Computed values

[r2SCAN+rVV10] tetragonal CoSrB (P4/nmm, tetragonal): unscreened intraband plasma energy = 2.11 eV, minimum unscreened ħω_p over polarizations = 1.58 eV, lowest-energy plasmon = 10.61 eV, plasmonic FOM (−Re ε/Im ε) at 633 nm = 0.00, opaque-surface solar absorptance α_sol = 54 %, visible light transmittance of a 10 nm film = 50 %
[DFT (r2SCAN)] tetragonal PuPaRb2O6 (P4/mmm, tetragonal): in-plane (ab) hole effective mass = 18 m0
[r2SCAN+rVV10] trigonal Y2Rb2Te3Se (P3m1, trigonal): mean energy of the filled tellurium 5p states measured from the valence band edge = -1.72 eV, Se 4p PDOS per atom integrated over occupied states = 4.9, mean energy of the filled selenium 4p states measured from the valence band edge = -2.33 eV
[DFT (r2SCAN)] tetragonal TiZr2O6 (P42/mnm, tetragonal): K0 = 220 GPa